Simulation summary

Crystal; Symmetry; Case; Functional; Remark; Result
tungsten diffusion along the [-111]-tilt Σ13 (431) symmetric grain boundary in bcc Mo; -; -; r2SCAN meta-GGA; this method missed its lab check; energy change on segregation from the lowest-energy site in bulk Mo (negative if energetically favourable) 0.01 eV
F-43m GaSb containing 2.7×10²⁰ cm⁻³ of Cd_Ga defects (1.56% of Ga sites); -; periodic dopant array, charge state q = 0, cell fixed to the undoped r2SCAN+rVV10 lattice, no SOC; TASK on r2SCAN geometries; the same calculation in HSE06 missed its lab check; "blue shift of the absorption edge 0.278 eV; hole optical effective mass 0.302 m₀; Drude plasma frequency 1.12 eV"
ordered In0.25Al0.75As; #215; Ir_Al defect, alloy with ordered site occupancies; r2SCAN meta-GGA; this charge state isn't settled; "shortest Ir–As separation, defect charge 0 2.41 angstrom; Δr(Ir) from the lattice site, q = 0 0.10 angstrom; shortest Ir–As separation, defect charge -1 2.42 angstrom; Δr(Ir) from the lattice site, q = -1 0.15 angstrom; shortest Ir–As separation, defect charge -2 2.42 angstrom; Δr(Ir) from the lattice site, q = -2 0.13 angstrom"
clean GaAs(001)-c(4×4)β surface; -; reaction Te(C2H5)2(g) → TeC2H5* + C2H5* (dissociative adsorption) at the two atoms of one dimer (bare As and bare As), dimer in the middle position of its block, in-plane cell area 1.28 nm²; rev-vdW-DF2//r2SCAN+rVV10; r2SCAN+rVV10 missed its lab check on barriers; "Ea (relative to the adsorbed state) 1.88 eV; apparent barrier referenced to separated reactants 1.24 eV; reverse activation energy 1.41 eV; overall barrier height, largest energy difference between any state and a later, higher one 1.88 eV"
a-Al2O3 (7.2 OH/nm²); -; "N atom (in C12H33N4Zr; bonded to 2 C and Zr; one of 3 alike) of reacted Zr(NEtMe)4 (turned into C12H33N4Zr (with H from the slab, on O)), surface coverage 0.45 nm⁻²"; PBEsol ΔSCF on r2SCAN+rVV10 geometries; "not checked against measurements; one small patch, and a learned potential made the glass; the surface is metastable, as it has a lower form; other products may be lower"; shift in nitrogen 1s binding energy from that of nitrogen bonded to 2 C and Zr in gaseous tetrakis(ethylmethylamino)zirconium 0.16 eV
chd adsorbed on Ru(0001) precovered with 1.3 hfac per nm²; -; 1.59 nm² cell, chd: 1,3-cyclohexadiene, hfac: hexafluoroacetylacetonate; rev-vdW-DF2; -; "total net Bader charge summed over the adsorbate atoms -0.14 e; change in surface work function after adsorption -0.48 eV; largest harmonic frequency of the adsorbed species 3097 1/cm"
a-SiO2 (4.1 OH/nm²); -; "reaction O-H* + O-Ge(OH)3* → (O)2Ge(OH)2* + H2O (condensation; following O-H* + GeCl4 → O-GeCl3* + HCl and then O-GeCl3* + H2O → O-GeCl2(OH)* + HCl and then O-GeCl2(OH)* + H2O → O-GeCl(OH)2* + HCl and then O-GeCl(OH)2* + H2O → O-Ge(OH)3* + HCl; the grafted Ge is bonded to one O of the surface), calculated in a cell of 1.45 square nanometers"; transition-state theory on r2SCAN+rVV10; "not checked against measurements; one patch of a glass that a learned potential made"; "log₁₀[k(100 °C)/s⁻¹] for the barrier-crossing step 4.6; log₁₀[k(200 °C)/s⁻¹] for the barrier-crossing step 6.1; log₁₀[k(300 °C)/s⁻¹] for the barrier-crossing step 7.1; log₁₀[k(400 °C)/s⁻¹] for the barrier-crossing step 7.8"
the reaction WH2Cp2(g) + 10 HCOOH(g) → W(s) + 20 CO(g) + 16 H2(g); -; -; ωB97M-V with measured sublimation enthalpies; this method missed its lab check; reaction enthalpy ΔH at T = 298 K 14.26 eV
fluorinated m-HfO2(001) with a bridging-F coverage of 7.6 nm⁻², subsequently modified by exchanging O for 2 F at 0.9 nm⁻²; -; recoil ejection of HfF3 from the surface, one trajectory at a recoil energy of 23.94 eV, collective outward-normal kick to HfF3 including bridging ligands, 4 Hf-O and 3 F-Hf surface bonds, Hf 2.30 Å below the highest atom, 1.06 nm² cell, 0 K, departing species defined as the kicked atoms and any ligands hanging on them, excluding any that split off; r2SCAN molecular dynamics; may be off, as the trajectory didn't conserve energy well; E⊥ of the departing fragment at 276.93 fs 2.52 eV
non-crystalline Al2SiO5; -; reaction Si-O + H2 → Si-H + H-O of one molecule with one Si-O bond, once reacted, for a typical 1.64 Å bond whose attacked Si has 4 O neighbours and whose leaving O has 1 Si and 2 Al neighbours at 128° and 132° to the bond; r2SCAN+rVV10; "a learned potential made the glass; other bonds change too"; "distance of the departing oxygen atom from the attacked silicon atom 2.81 angstrom; r(Si_attacked–H_mol) for the molecule's attacking atom 1.43 angstrom; distance between the attacking H of the molecule and the transferred H 3.18 angstrom; internuclear distance r from the migrating H to the leaving-group O 0.98 angstrom"
the gas-phase ligand exchange MoI4 + SiH2Cl2 → MoHI3 + SiHCl2I; -; -; ωB97M-V//ωB97X-D3(BJ) (ωB97X-V for some structures); not checked against measurements; ΔH‡ (298 K, triplet path, vs. separated reactants) 84.2 kJ/mol
Pd(111) at a terrace loading of 3.8 Br/nm²; -; etch step *PdBr + *Br → PdBr2(g) (the Pd is an adatom, and takes Br from the terrace), simulation cell with a 1.05 nm² cross-section parallel to the surface; RPBE//r2SCAN+rVV10; "not checked against measurements; its electronic state is in doubt"; "reaction energy with the products still adsorbed -0.35 eV; reaction energy with the product kept adsorbed in its lowest-energy geometry found -0.45 eV"
CoSi2; Fm-3m; Hf migration by the vacancy mechanism, starting from Hf on Co's site and a vacancy of Co, whose lowest pair has Hf moved to Si's site; r2SCAN meta-GGA; "this method missed its lab check; a structure wasn't relaxed in its final electronic state; an upper bound"; Ea for diffusion at constant cv 1.66 eV
gaseous SiF3(OEt); -; name: ethoxytrifluorosilane; binary-encounter-Bethe (BEB) theory on G0W0 levels//ωB97X-D3(BJ); not checked against measurements; electron energy at which the ionization cross section peaks 97 eV
the gas-phase protolysis Al(CH3O)2Cl + CH3OH → Al(CH3O)3 + HCl; -; -; r2SCAN-D4//ωB97X-D3(BJ); -; heat of reaction ΔH at 298 K 26.1 kJ/mol
V_Ge near the interface of SiO2 on strain-relaxed Si0.25Ge0.75(001); -; 9.0 Å into Si0.25Ge0.75 from interface no. 2, site having 3 Ge and 1 Si atoms as bonding partners; HISS; "one site in one model; a nearby site is lower; a lower state of another sort isn't counted; the same calculation in HSE06 missed its lab check"; ε(0/-1) − E_VBM, Si0.25Ge0.75 0.31 eV
HfZrO4; Pc; Ta on Hf's site next to interstitial H, polar orthorhombic phase, Hf and Zr in alternate (001) planes, charge -1, spin 1/2, about C1 symmetry, nucleus: O with 1 Ta at 2.05 Å, 2 Zr at 2.05 to 2.13 Å and 1 H at 2.28 Å, 2.05 Å from the atom with the most spin; HSE06 hybrid DFT; -; "Fermi contact hyperfine coupling a_iso of ¹⁷O -1.51 MHz; anisotropic ¹⁷O hyperfine coupling constant b (A∥ = a + 2b) -5.66 MHz; eQV_zz/h at the ¹⁷O nucleus 2.61 MHz; quadrupole asymmetry parameter 0.49; spin density integrated over the atom's Voronoi cell 0.051 electrons; local p-channel spin population (PAW-sphere projection) 0.015 electrons"
Cu(iPr-amd) adsorbed on Al-terminated θ-CuAl2(001) precovered with 16.4 H per nm²; -; 1.83 nm² cell, iPr-amd: N,N'-diisopropylacetamidinate; rev-vdW-DF2; "this method missed its lab check on clean surfaces; the surface itself rearranges; the layer rearranges into a higher form than its reference, and a lower one may exist; may include a further rebuilding of the surface"; "adsorption energy, with more negative values meaning stronger binding -4.17 eV; adsorption energy difference from the bare surface (positive if weaker) 0.14 eV"
monoclinic-phase (001) HfO2 on top of a-SiO2; -; "added Y atom (bonded to 7 O at 2.06 to 2.74 Å; 1.0 Å into the monoclinic HfO2 from the interface) at Y on Hf's site (charge +1; 1.0 Å into the monoclinic HfO2 from the interface) in a stack"; PBEsol ΔSCF on HSE06 geometries; "atoms' shifts narrowly missed their lab check; one small model of the interface; not converged with the cell's size"; difference of the Y 3d binding energy from that of gaseous YF3 (the solid's counted from the valence band maximum of monoclinic HfO2, and the gas's from the vacuum level) -10.15 eV
Cu; Fm-3m; cleavage through a sheet of Ru on Cu sites in the (111) plane, 18.09 Ru per nm² or 1 per primitive cell of the plane, neutral cell, cut between atomic planes 2.06 Å apart; r2SCAN+rVV10 on r2SCAN geometries; not checked against measurements; "rigid ΔW_sep per Ru atom (doped minus pure crystal) 0.21 eV; σ_max of the rigid traction–separation curve (estimated at the r²SCAN peak position) 29.6 GPa; relative change in cohesive strength vs. the pure crystal (estimated at the r2SCAN peak-stress separation) 23.0 %"
amorphous oxide of In and Ga in the atomic ratio 1:2; -; "In atom (bonded to 6 O; 3.30 Å from the defect) at an O vacancy holding one H (charge +1; as H on metal; the missing O was bonded to 1 In and 3 Ga; nearest metals Ga at 1.9 Å, Ga at 1.9 Å, Ga at 2.2 Å, In at 2.3 Å and Ga at 3.4 Å)"; LAK on r2SCAN geometries; "such values missed their lab check, which had only other elements; a learned potential made the glass"; C_Q(¹¹⁵In) -137 MHz
S adsorbed on free-standing single-layer InSe; -; -; rev-vdW-DF2; "the same atoms are lower as another defect; such values missed their lab check"; "donor level (+/0) above Ev -0.21 eV; donor level (+/0) below Ec 1.67 eV; absolute (+1/0) transition level (vacuum level = 0) -6.37 eV"
Rh(100) + 13.9 Cl/nm² (adsorbed on the bare surface); -; simulation cell with a 1.15 nm² cross-section parallel to the surface; r2SCAN+rVV10; "a rebuilt layer, which a real surface needn't reach; its electronic state is in doubt; r2SCAN+rVV10's magnetism here may be an artefact"; "mean net atomic charge (Bader) before modification, surface Rh that gains 2 added Cl neighbors -0.04 e; mean Bader charge of surface Rh bonded to 2 added Cl, after modification 0.26 e; mean d(Rh–Rh) of intact back bonds, pre-modification, surface Rh receiving 2 added Cl 2.648 angstrom; mean d(Rh–Rh) of intact back bonds, post-modification, surface Rh with 2 added Cl 2.671 angstrom"
In2O3 (Ia-3) with Br on 4.17% of the O sites (1.9×10²¹ cm⁻³); -; periodic array of neutral dopants, at the undoped r2SCAN lattice, no spin-orbit coupling; LAK on r2SCAN geometries; not checked against measurements; "rigid-band EF − E_CBM of the pure host at equal electron concentration 1.654 eV; DOS at the Fermi level in the rigid-band approximation (undoped host, same electron density) 2.4e+21 per eV per cm³"